Formula & Space group & System & lab value & Method & Remark & Result \\
\hline
orthorhombic Sc$_2$TiO$_5$ & Cmc2$_1$, No. 36 & - & - & HSE06 hybrid DFT & - & phonon thermal conductivity in the direction of highest conductivity at 300 K from HSE06 Boltzmann transport calculations 9.91 W m⁻¹ K⁻¹ \\
monoclinic Mg$_3$SeS$_2$ & Cc, No. 9 & - & - & HSE06 hybrid DFT & - & phonon thermal conductivity in the direction of highest conductivity at 300 K from HSE06 Boltzmann transport calculations 14.26 W m⁻¹ K⁻¹ \\
calcite-type ScBO$_3$ & - & - & - & HSE06 hybrid DFT & - & phonon thermal conductivity in the direction of highest conductivity at 300 K from HSE06 Boltzmann transport calculations 18.79 W m⁻¹ K⁻¹ \\
monoclinic AlMoO$_3$ & P2$_1$/m, No. 11 & temperature: 300 & - & HSE06 hybrid DFT & without scattering by spins & phonon thermal conductivity in the direction of highest conductivity at 300 K from HSE06 Boltzmann transport calculations 31.56 W m⁻¹ K⁻¹; direction-averaged LTC in the isotopically pure limit at 300 K (phonon BTE at the HSE06 level) 22.33 W m⁻¹ K⁻¹; κ$_L$ along a at 300 K (HSE06, BTE) 18.41 W m⁻¹ K⁻¹; κ$_L$ along b at 300 K (BTE, HSE06) 31.56 W m⁻¹ K⁻¹; c-axis κ$_l$ at T = 300 K obtained by solving the BTE at the HSE06 level 14.10 W m⁻¹ K⁻¹ \\
monoclinic ScGaO$_3$ & C2/m, No. 12 & temperature: 300 & - & HSE06 hybrid DFT & - & phonon thermal conductivity in the direction of highest conductivity at 300 K from HSE06 Boltzmann transport calculations 33.67 W m⁻¹ K⁻¹; direction-averaged LTC in the isotopically pure limit at 300 K (phonon BTE at the HSE06 level) 23.08 W m⁻¹ K⁻¹; fraction of the scattering of heat-carrying phonons arising from four-phonon (4ph) processes in an HSE06 Boltzmann transport calculation at 300 K 3.7 %; phonon mean free path at 50% cumulative lattice thermal conductivity at 300 K (BTE, HSE06) 73.9 nm; κ$_L$ along a at 300 K (HSE06, BTE) 15.76 W m⁻¹ K⁻¹; κ$_L$ along b at 300 K (BTE, HSE06) 33.67 W m⁻¹ K⁻¹ \\
monoclinic MgZn$_4$O$_5$ & Cm, No. 8 & temperature: 300 & - & HSE06 hybrid DFT & - & phonon thermal conductivity in the direction of highest conductivity at 300 K from HSE06 Boltzmann transport calculations 32.31 W m⁻¹ K⁻¹; direction-averaged LTC in the isotopically pure limit at 300 K (phonon BTE at the HSE06 level) 30.22 W m⁻¹ K⁻¹; fraction of the scattering of heat-carrying phonons arising from four-phonon (4ph) processes in an HSE06 Boltzmann transport calculation at 300 K 7.7 %; phonon mean free path at 50% cumulative lattice thermal conductivity at 300 K (BTE, HSE06) 192.6 nm; κ$_L$ along a at 300 K (HSE06, BTE) 25.94 W m⁻¹ K⁻¹; κ$_L$ along b at 300 K (BTE, HSE06) 32.31 W m⁻¹ K⁻¹ \\
InAlSb2 & P-4m2 & - & - & HSE06 hybrid DFT & - & phonon thermal conductivity in the direction of highest conductivity at 300 K from HSE06 Boltzmann transport calculations 19.61 W m⁻¹ K⁻¹ \\
monoclinic CuPt$_2$Se$_4$ & P2/m, No. 10 & temperature: 300 & - & HSE06 hybrid DFT & - & phonon thermal conductivity in the direction of highest conductivity at 300 K from HSE06 Boltzmann transport calculations 7.07 W m⁻¹ K⁻¹; direction-averaged LTC in the isotopically pure limit at 300 K (phonon BTE at the HSE06 level) 6.41 W m⁻¹ K⁻¹; fraction of the scattering of heat-carrying phonons arising from four-phonon (4ph) processes in an HSE06 Boltzmann transport calculation at 300 K 8.3 %; phonon mean free path at 50% cumulative lattice thermal conductivity at 300 K (BTE, HSE06) 142.5 nm; κ$_L$ along a at 300 K (HSE06, BTE) 6.81 W m⁻¹ K⁻¹; κ$_L$ along b at 300 K (BTE, HSE06) 6.66 W m⁻¹ K⁻¹ \\
CuAl3P2Se2 & P-4m2 & temperature: 300, grain: 1 & - & HSE06 hybrid DFT & - & phonon thermal conductivity in the direction of highest conductivity at 300 K from HSE06 Boltzmann transport calculations 10.74 W m⁻¹ K⁻¹; direction-averaged LTC in the isotopically pure limit at 300 K (phonon BTE at the HSE06 level) 8.72 W m⁻¹ K⁻¹; fraction of the scattering of heat-carrying phonons arising from four-phonon (4ph) processes in an HSE06 Boltzmann transport calculation at 300 K 14.2 %; phonon mean free path at 50% cumulative lattice thermal conductivity at 300 K (BTE, HSE06) 50.5 nm; κ$_L$ along a at 300 K (HSE06, BTE) 10.74 W m⁻¹ K⁻¹; κ$_L$ along b at 300 K (BTE, HSE06) 10.74 W m⁻¹ K⁻¹ \\
monoclinic ZrSi$_2$O$_6$ & C2/c, No. 15 & - & - & HSE06 hybrid DFT & - & phonon thermal conductivity in the direction of highest conductivity at 300 K from HSE06 Boltzmann transport calculations 12.92 W m⁻¹ K⁻¹ \\
BeCdGe2P4 & I-4 & - & - & HSE06 hybrid DFT & - & phonon thermal conductivity in the direction of highest conductivity at 300 K from HSE06 Boltzmann transport calculations 22.85 W m⁻¹ K⁻¹ \\
orthorhombic ScAl$_3$N$_4$ & Pmn2$_1$, No. 31 & temperature: 300 & - & HSE06 hybrid DFT & - & phonon thermal conductivity in the direction of highest conductivity at 300 K from HSE06 Boltzmann transport calculations 68.19 W m⁻¹ K⁻¹; direction-averaged LTC in the isotopically pure limit at 300 K (phonon BTE at the HSE06 level) 62.09 W m⁻¹ K⁻¹; fraction of the scattering of heat-carrying phonons arising from four-phonon (4ph) processes in an HSE06 Boltzmann transport calculation at 300 K 2.0 %; phonon mean free path at 50% cumulative lattice thermal conductivity at 300 K (BTE, HSE06) 173.6 nm; κ$_L$ along a at 300 K (HSE06, BTE) 64.49 W m⁻¹ K⁻¹; κ$_L$ along b at 300 K (BTE, HSE06) 53.23 W m⁻¹ K⁻¹ \\
monoclinic Sc$_2$SnTe$_4$ & C2/m, No. 12 & temperature: 300 & - & HSE06 hybrid DFT & k-mesh untested & phonon thermal conductivity in the direction of highest conductivity at 300 K from HSE06 Boltzmann transport calculations 1.37 W m⁻¹ K⁻¹; direction-averaged LTC in the isotopically pure limit at 300 K (phonon BTE at the HSE06 level) 1.09 W m⁻¹ K⁻¹; κ$_L$ along a at 300 K (HSE06, BTE) 0.85 W m⁻¹ K⁻¹; κ$_L$ along b at 300 K (BTE, HSE06) 1.37 W m⁻¹ K⁻¹; c-axis κ$_l$ at T = 300 K obtained by solving the BTE at the HSE06 level 1.01 W m⁻¹ K⁻¹ \\
rhombohedral LuBiTe$_3$ & R3m, No. 160 & temperature: 300 & - & HSE06+D3 & - & phonon thermal conductivity in the direction of highest conductivity at 300 K from HSE06 Boltzmann transport calculations 3.27 W m⁻¹ K⁻¹; direction-averaged LTC in the isotopically pure limit at 300 K (phonon BTE at the HSE06 level) 2.79 W m⁻¹ K⁻¹; fraction of the scattering of heat-carrying phonons arising from four-phonon (4ph) processes in an HSE06 Boltzmann transport calculation at 300 K 6.8 %; phonon mean free path at 50% cumulative lattice thermal conductivity at 300 K (BTE, HSE06) 37.4 nm; κ$_L$ along a at 300 K (HSE06, BTE) 3.27 W m⁻¹ K⁻¹; κ$_L$ along b at 300 K (BTE, HSE06) 3.27 W m⁻¹ K⁻¹ \\
cubic Tm$_2$Sn$_2$O$_7$ & Fd$\bar{3}$m, No. 227 & - & - & HSE06 hybrid DFT & - & phonon thermal conductivity in the direction of highest conductivity at 300 K from HSE06 Boltzmann transport calculations 2.32 W m⁻¹ K⁻¹ \\
tetragonal MgHgZn$_2$S$_4$ & I$\bar{4}$2m, No. 121 & - & - & HSE06 hybrid DFT & - & phonon thermal conductivity in the direction of highest conductivity at 300 K from HSE06 Boltzmann transport calculations 5.13 W m⁻¹ K⁻¹ \\
beta-GaO(OH) & - & temperature: 300 & - & HSE06 hybrid DFT & - & phonon thermal conductivity in the direction of highest conductivity at 300 K from HSE06 Boltzmann transport calculations 15.64 W m⁻¹ K⁻¹; direction-averaged LTC in the isotopically pure limit at 300 K (phonon BTE at the HSE06 level) 11.01 W m⁻¹ K⁻¹; fraction of the scattering of heat-carrying phonons arising from four-phonon (4ph) processes in an HSE06 Boltzmann transport calculation at 300 K 5.5 %; phonon mean free path at 50% cumulative lattice thermal conductivity at 300 K (BTE, HSE06) 27.5 nm; κ$_L$ along a at 300 K (HSE06, BTE) 15.64 W m⁻¹ K⁻¹; κ$_L$ along b at 300 K (BTE, HSE06) 8.42 W m⁻¹ K⁻¹ \\
monoclinic Hf$_2$Se$_3$S$_3$ & Pm, No. 6 & temperature: 300 & - & HSE06+D3 & - & phonon thermal conductivity in the direction of highest conductivity at 300 K from HSE06 Boltzmann transport calculations 17.59 W m⁻¹ K⁻¹; direction-averaged LTC in the isotopically pure limit at 300 K (phonon BTE at the HSE06 level) 9.49 W m⁻¹ K⁻¹; fraction of the scattering of heat-carrying phonons arising from four-phonon (4ph) processes in an HSE06 Boltzmann transport calculation at 300 K 6.6 %; phonon mean free path at 50% cumulative lattice thermal conductivity at 300 K (BTE, HSE06) 66.3 nm; κ$_L$ along a at 300 K (HSE06, BTE) 8.74 W m⁻¹ K⁻¹; κ$_L$ along b at 300 K (BTE, HSE06) 17.59 W m⁻¹ K⁻¹ \\
niningerite (MgS) & - & temperature: 300 & - & HSE06 hybrid DFT & - & phonon thermal conductivity in the direction of highest conductivity at 300 K from HSE06 Boltzmann transport calculations 15.74 W m⁻¹ K⁻¹; direction-averaged LTC in the isotopically pure limit at 300 K (phonon BTE at the HSE06 level) 16.46 W m⁻¹ K⁻¹; fraction of the scattering of heat-carrying phonons arising from four-phonon (4ph) processes in an HSE06 Boltzmann transport calculation at 300 K 20.6 %; phonon mean free path at 50% cumulative lattice thermal conductivity at 300 K (BTE, HSE06) 17.1 nm; κ$_L$ along a at 300 K (HSE06, BTE) 15.74 W m⁻¹ K⁻¹; κ$_L$ along b at 300 K (BTE, HSE06) 15.74 W m⁻¹ K⁻¹ \\
CoAl3O6 & R3 & - & - & HSE06 hybrid DFT & - & phonon thermal conductivity in the direction of highest conductivity at 300 K from HSE06 Boltzmann transport calculations 38.12 W m⁻¹ K⁻¹; κ$_L$ enhancement of the isotopically pure crystal over natural abundance at 300 K in HSE06 0.09 % \\
monoclinic IrSb$_2$ & P2$_1$/c, No. 14 & - & - & HSE06 hybrid DFT & - & phonon thermal conductivity in the direction of highest conductivity at 300 K from HSE06 Boltzmann transport calculations 23.71 W m⁻¹ K⁻¹ \\
rhombohedral ZnIn$_2$SnO$_6$ & R3, No. 146 & - & - & HSE06 hybrid DFT & - & phonon thermal conductivity in the direction of highest conductivity at 300 K from HSE06 Boltzmann transport calculations 6.38 W m⁻¹ K⁻¹ \\
rhombohedral MgZrO$_3$ & R$\bar{3}$, No. 148 & temperature: 300 & - & HSE06 hybrid DFT & - & phonon thermal conductivity in the direction of highest conductivity at 300 K from HSE06 Boltzmann transport calculations 8.46 W m⁻¹ K⁻¹; direction-averaged LTC in the isotopically pure limit at 300 K (phonon BTE at the HSE06 level) 8.58 W m⁻¹ K⁻¹; fraction of the scattering of heat-carrying phonons arising from four-phonon (4ph) processes in an HSE06 Boltzmann transport calculation at 300 K 4.6 %; phonon mean free path at 50% cumulative lattice thermal conductivity at 300 K (BTE, HSE06) 54.4 nm; κ$_L$ along a at 300 K (HSE06, BTE) 8.46 W m⁻¹ K⁻¹; κ$_L$ along b at 300 K (BTE, HSE06) 8.46 W m⁻¹ K⁻¹ \\
monoclinic YS$_2$ & P2$_1$/c, No. 14 & temperature: 300 & - & HSE06 hybrid DFT & - & phonon thermal conductivity in the direction of highest conductivity at 300 K from HSE06 Boltzmann transport calculations 3.04 W m⁻¹ K⁻¹; direction-averaged LTC in the isotopically pure limit at 300 K (phonon BTE at the HSE06 level) 2.87 W m⁻¹ K⁻¹; fraction of the scattering of heat-carrying phonons arising from four-phonon (4ph) processes in an HSE06 Boltzmann transport calculation at 300 K 6.5 %; phonon mean free path at 50% cumulative lattice thermal conductivity at 300 K (BTE, HSE06) 12.5 nm; κ$_L$ along a at 300 K (HSE06, BTE) 2.71 W m⁻¹ K⁻¹; κ$_L$ along b at 300 K (BTE, HSE06) 3.04 W m⁻¹ K⁻¹ \\
monoclinic Cu$_2$ZnIn$_2$S$_5$ & Cm, No. 8 & - & - & HSE06 hybrid DFT & - & phonon thermal conductivity in the direction of highest conductivity at 300 K from HSE06 Boltzmann transport calculations 8.27 W m⁻¹ K⁻¹ \\
monoclinic ZnAs$_2$ & P2$_1$/c, No. 14 & - & - & HSE06 hybrid DFT & - & phonon thermal conductivity in the direction of highest conductivity at 300 K from HSE06 Boltzmann transport calculations 11.94 W m⁻¹ K⁻¹ \\
chalcopyrite CdSnP2 & I-42d & temperature: 300 & thermal conductivity 14 W/(m K) (chalcopyrite, 300 K) & HSE06 hybrid DFT & - & phonon thermal conductivity in the direction of highest conductivity at 300 K from HSE06 Boltzmann transport calculations 20.42 W m⁻¹ K⁻¹; direction-averaged LTC in the isotopically pure limit at 300 K (phonon BTE at the HSE06 level) 20.60 W m⁻¹ K⁻¹; fraction of the scattering of heat-carrying phonons arising from four-phonon (4ph) processes in an HSE06 Boltzmann transport calculation at 300 K 14.3 %; phonon mean free path at 50% cumulative lattice thermal conductivity at 300 K (BTE, HSE06) 397.0 nm; κ$_L$ along a at 300 K (HSE06, BTE) 19.34 W m⁻¹ K⁻¹; κ$_L$ along b at 300 K (BTE, HSE06) 19.34 W m⁻¹ K⁻¹ \\
monoclinic Te$_2$O$_5$ & P2$_1$, No. 4 & - & - & HSE06 hybrid DFT & - & phonon thermal conductivity in the direction of highest conductivity at 300 K from HSE06 Boltzmann transport calculations 8.57 W m⁻¹ K⁻¹ \\
tetragonal In$_2$WO$_6$ & P4$_2$/mnm, No. 136 & - & - & HSE06 hybrid DFT & - & phonon thermal conductivity in the direction of highest conductivity at 300 K from HSE06 Boltzmann transport calculations 10.38 W m⁻¹ K⁻¹ \\
orthorhombic ZnInON & Pca2$_1$, No. 29 & - & - & HSE06 hybrid DFT & - & phonon thermal conductivity in the direction of highest conductivity at 300 K from HSE06 Boltzmann transport calculations 29.89 W m⁻¹ K⁻¹ \\
cubic Ba$_2$HfTiO$_6$ & Fm$\bar{3}$m, No. 225 & temperature: 300 & - & HSE06 hybrid DFT & - & phonon thermal conductivity in the direction of highest conductivity at 300 K from HSE06 Boltzmann transport calculations 6.58 W m⁻¹ K⁻¹; direction-averaged LTC in the isotopically pure limit at 300 K (phonon BTE at the HSE06 level) 6.61 W m⁻¹ K⁻¹; fraction of the scattering of heat-carrying phonons arising from four-phonon (4ph) processes in an HSE06 Boltzmann transport calculation at 300 K 10.1 %; phonon mean free path at 50% cumulative lattice thermal conductivity at 300 K (BTE, HSE06) 11.7 nm; κ$_L$ along a at 300 K (HSE06, BTE) 6.58 W m⁻¹ K⁻¹; κ$_L$ along b at 300 K (BTE, HSE06) 6.58 W m⁻¹ K⁻¹ \\
monoclinic Lu$_2$Hf$_2$O$_7$ & C2/m, No. 12 & temperature: 300 & - & HSE06 hybrid DFT & - & phonon thermal conductivity in the direction of highest conductivity at 300 K from HSE06 Boltzmann transport calculations 5.84 W m⁻¹ K⁻¹; direction-averaged LTC in the isotopically pure limit at 300 K (phonon BTE at the HSE06 level) 5.52 W m⁻¹ K⁻¹; fraction of the scattering of heat-carrying phonons arising from four-phonon (4ph) processes in an HSE06 Boltzmann transport calculation at 300 K 11.6 %; phonon mean free path at 50% cumulative lattice thermal conductivity at 300 K (BTE, HSE06) 39.8 nm; κ$_L$ along a at 300 K (HSE06, BTE) 5.82 W m⁻¹ K⁻¹; κ$_L$ along b at 300 K (BTE, HSE06) 5.38 W m⁻¹ K⁻¹ \\